Calculated properties

Formula; Symmetry; Method; Remark; Net moment [μB per atom]; measured
Zn7BiO3F13; P21/m; r²SCAN+rVV10; -; 0.00; -
Hf3YN5; Cmcm; PBEsol; -; 0.00; -
TbNdCs2Te4; P2/c; r2SCAN; 4f moments left out; 0.00; -
CuAu7(SeO3)8; P1; optB86b-vdW; -; 0.00; -
YLaO3; Ibca; HSE06; -; 0.00; -
Fe2O3; Cmcm; r2SCAN; -; 0.00; Fe2O3 (γ): saturation moment per atom 0.46 μB (0 K)
Ir5Cs2O10; C2/m; r2SCAN; the magnetic order is undecided; 0.18; -
Ta6Ba7O21; C2/m; r2SCAN; -; 0.00; -
MgThAsN; P4/nmm; r2SCAN; -; 0.00; -
In3Te2; R-3m; r²SCAN+rVV10; -; 0.00; -
Zn4MgS5; P3m1; r2SCAN; -; 0.00; -
SnP2N4; Cmm2; r²SCAN+rVV10; -; 0.00; -
IrRhNaP; Cmcm; PBEsol; -; 0.00; -
In3Si23; Pm-3n; r2SCAN; -; 0.00; -
ZnGeO3; C2/m; PBEsol; -; 0.00; -
BaIrGe3; I4mm; r2SCAN; -; 0.00; -
AlNi2NaO6; C2/m; r²SCAN+U+rVV10; -; 0.00; -
Na2SiO3; Cmc21; r2SCAN; -; 0.00; -
Al2ZnTi; P4/mmm; revTPSS; -; 0.00; -
BaGe4O9; Pnc2; r2SCAN; -; 0.00; -
Hf2GeSb; Cmcm; r2SCAN; -; 0.00; -
FeMnO2; C2/m; r²SCAN+U; -; 0.00; -
TiZr3Ba4O12; P4/mmm; HSE06; -; 0.00; -
Ti3ScO8; P-1; r²SCAN+U; the magnetic order is undecided; 0.08; -